DFT results

Compound	Theory	Remark	Result
In on InAs(001)	r2SCAN with HSE06 band edges	this method failed a lab check: a barrier's change between two contacts on one III–V crystal; this method failed a lab check: a barrier's change between two nitrides or other such compounds on Si or Ge	electron injection barrier -0.283 eV; hole injection barrier 0.532 eV
hexagonal magnesium(0001) covered by antiperovskite Ti3AlN(100)	r2SCAN+rVV10	-	ideal work of separation 1.90 J/m^2; shortest interatomic distance across the interface 2.87 angstrom; ΔΦ (Ti3AlN relative to Mg) 0.241 eV
cobalt(0001) on calcium tungstate (001) (scheelite type)	r2SCAN+rVV10	this method failed a lab check: a work of adhesion's change between two substrates	ideal work of separation 0.860 J/m^2; work of adhesion (limited to the metal's work of cohesion) 0.856 J/m^2; wetting angle 132 deg
hexagonal magnesium(0001) covered by cubic lanthanum antimonide (100)	r2SCAN+rVV10	-	ideal work of separation 0.883 J/m^2; shortest interatomic distance across the interface 2.87 angstrom; ΔΦ (LaSb relative to Mg) -0.00353 eV